Within r2SCAN ΔSCF on r2SCAN+rVV10 geometries, a surface Hf atom (bonded to 6 O, and to F of the adsorbate; 1.6 Å below the adsorbate-free surface's top heavy atom; one of 2 alike) beside intact adsorbed SiF4 on HfO2(-111) (monoclinic, hydroxylated, 2.3 terminal OH nm⁻² + 2.3 bridging OH nm⁻²) (coverage = 0.76/nm2) (remark: its lab check passed, but had no case like this; less sure for a transition metal in a compound) is found to have a XPS chemical shift of Hf 4f7/2 from the substrate component of 0.32 eV, a Hf 4f7/2 BE shift from the substrate line (initial-state part only) of 0.12 eV and a final-state contribution to the Hf 4f7/2 core-level shift relative to the substrate peak of 0.20 eV.
A Hf atom (bonded to 4 Br, and to O of the surface) of intact adsorbed HfBr4 on α-cristobalite SiO2 (101) with a trimethylsiloxy grafting density of 2.4 nm⁻² and a surface OH density of 2.4 nm⁻² (coverage = 0.61/nm2) was studied in PBEsol ΔSCF on r2SCAN+rVV10 geometries (remark: not checked against measurements; one of several forms of this termination; less sure for a transition metal in a compound), where its XPS chemical shift of Hf 4f7/2 vs. Hf bonded to 4 Br in HfBr4(g) equals -1.49 eV.